{"formula": "Al5W", "sg": "#182", "case": "(11-20)-oriented surface", "xc": "DFT (r2SCAN)", "work function [eV]": 4.2}
{"formula": "NSi3V5", "sg": "#193", "case": "(11-22)-oriented surface", "xc": "DFT (r2SCAN)", "work function [eV]": 4.4}
{"formula": "HfMoTc2", "sg": "#225", "case": "(211)-oriented surface", "xc": "DFT (r2SCAN)", "work function [eV]": 3.8}
{"formula": "Au3MnPd4", "sg": "#139", "case": "(112)-oriented surface", "xc": "DFT (r2SCAN)", "work function [eV]": 4.9}
{"formula": "N2WY", "sg": "#62", "case": "(111)-oriented surface", "xc": "DFT (r2SCAN)", "work function [eV]": 3.5}
{"formula": "NdZnGa3", "sg": "I-4m2", "case": "(112) surface", "xc": "DFT (r2SCAN)", "work function [eV]": 4.1}
{"formula": "GeTiV6", "sg": "#200", "case": "(321)-oriented surface", "xc": "DFT (r2SCAN)", "work function [eV]": 3.8}
{"formula": "O5Ti4", "sg": "#87", "case": "(130)-oriented surface", "xc": "DFT (r2SCAN)", "work function [eV]": 2.1}
{"formula": "As3Ca2Pt6", "sg": "#189", "case": "(10-10)-oriented surface", "xc": "DFT (r2SCAN)", "work function [eV]": 3.7}
{"formula": "Hf2Ta2C3", "sg": "C2/m", "case": "(201) surface", "xc": "DFT (r2SCAN)", "work function [eV]": 3.7}
{"formula": "La2InTe", "sg": "R-3m", "case": "(10-14) surface", "xc": "DFT (r2SCAN)", "work function [eV]": 2.6}
{"formula": "Co5Ni3", "sg": "Cmmm", "case": "(221) surface", "xc": "DFT (r2SCAN)", "work function [eV]": 5.0}
{"formula": "Th3OsPt2", "sg": "Pnma", "case": "(010) surface", "xc": "DFT (r2SCAN)", "work function [eV]": 3.5}
{"formula": "Sc4SiTe3", "sg": "#13", "case": "(011)-oriented surface", "xc": "DFT (r2SCAN)", "work function [eV]": 3.4}
{"formula": "TaNb2B2", "sg": "P4/mbm", "case": "(210) surface", "xc": "DFT (r2SCAN)", "work function [eV]": 4.5}
{"formula": "ordered Hf0.5Ti0.5B2", "sg": "#191", "case": "(10-13)-oriented surface", "xc": "DFT (r2SCAN)", "work function [eV]": 4.2}
{"formula": "HfS4Sc2", "sg": "#65", "case": "(010)-oriented surface", "xc": "DFT (r2SCAN)", "work function [eV]": 4.0}
{"formula": "Dy3Pr2Si4", "sg": "#14", "case": "(001)-oriented surface", "xc": "DFT (r2SCAN)", "work function [eV]": 3.1}
{"formula": "Cu2BeGeSe4", "sg": "I-42m", "case": "(102) surface", "xc": "DFT (r2SCAN)", "work function [eV]": 5.4}
{"formula": "HfSbZr", "sg": "#139", "case": "(001)-oriented surface", "xc": "DFT (r2SCAN)", "work function [eV]": 3.2}
{"formula": "Ga3PrZn", "sg": "#119", "case": "(100)-oriented surface", "xc": "DFT (r2SCAN)", "work function [eV]": 4.1}
{"formula": "GeTh2", "sg": "#140", "case": "(211)-oriented surface", "xc": "DFT (r2SCAN)", "work function [eV]": 3.4}
{"formula": "PbS2Ta", "sg": "#194", "case": "(0001)-oriented surface", "xc": "DFT (r2SCAN)", "work function [eV]": 3.8}
{"formula": "C2GeV3", "sg": "#194", "case": "(10-10)-oriented surface", "xc": "DFT (r2SCAN)", "work function [eV]": 4.1}